DFT results

## Ta3Mn4Ga (P4/mmm)
DFT (r2SCAN) results
magnetic moment per atom: 0.72 Bohr magnetons per atom

## SrScAs (I4/mmm)
r2SCAN+rVV10 results
magnetic moment per atom: 0.27 Bohr magnetons per atom

## PuFeAl (C2/m)
DFT (r2SCAN) results
magnetic moment per atom: 1.15 Bohr magnetons per atom

## Y4PdC2 (Cmcm)
DFT (r2SCAN) results
magnetic moment per atom: 0.24 Bohr magnetons per atom

## Cs2UW3O12 (P2/m)
r2SCAN+U results
magnetic moment per atom: 0.06 Bohr magnetons per atom

## Ti4Nb4Al (Fmmm)
DFT (r2SCAN) results
magnetic moment per atom: 0.00 Bohr magnetons per atom

## Sc3Fe (Pnma)
DFT (r2SCAN) results
magnetic moment per atom: 0.00 Bohr magnetons per atom

## UPu2F8 (C2/m)
r2SCAN+U results
magnetic moment per atom: 0.00 Bohr magnetons per atom

## NaHfCl14 (P1)
r2SCAN+rVV10 results
magnetic moment per atom: 0.06 Bohr magnetons per atom

## Fe4Co (R-3m)
DFT (r2SCAN) results
magnetic moment per atom: 2.48 Bohr magnetons per atom

## TiV2PdN (P4/mmm)
DFT (r2SCAN) results
magnetic moment per atom: 0.00 Bohr magnetons per atom

## NaNpSn2Cl8 (P-1)
r2SCAN+rVV10 results
magnetic moment per atom: 0.33 Bohr magnetons per atom

## KCe(NH2)4 (C2/c)
DFT (r2SCAN) results
magnetic moment per atom: 0.07 Bohr magnetons per atom

## K2NaPuF6 (P2_1/c)
DFT (r2SCAN) results
magnetic moment per atom: 0.50 Bohr magnetons per atom

## LaMgFe2O6 (P1)
r2SCAN+U results
magnetic moment per atom: 0.40 Bohr magnetons per atom

## Ba4LuPt3O12 (C2/m)
DFT (r2SCAN) results
magnetic moment per atom: 0.05 Bohr magnetons per atom

## Cs2Np2ZrSe6 (C2/m)
r2SCAN+rVV10 results
magnetic moment per atom: 0.73 Bohr magnetons per atom

## Cs2Au2UTe4 (C2/m)
r2SCAN+rVV10 results
magnetic moment per atom: 0.00 Bohr magnetons per atom

## Ba7Fe5Ge2O20 (R-3m)
r2SCAN+U results
magnetic moment per atom: 0.18 Bohr magnetons per atom

## KTl2UBr8 (P2/m)
r2SCAN+rVV10 results
magnetic moment per atom: 0.00 Bohr magnetons per atom

## Sc2Hf2Zr (R-3m)
DFT (r2SCAN) results
magnetic moment per atom: 0.00 Bohr magnetons per atom

## FrNiPdF5 (Imma)
r2SCAN+U results
magnetic moment per atom: 0.00 Bohr magnetons per atom

## Sr3Fe2RhO9 (P-3m1)
r2SCAN+U results
magnetic moment per atom: 0.00 Bohr magnetons per atom

## Rb2NaNiBr6 (R-3m)
r2SCAN+U+rVV10 results
magnetic moment per atom: 0.00 Bohr magnetons per atom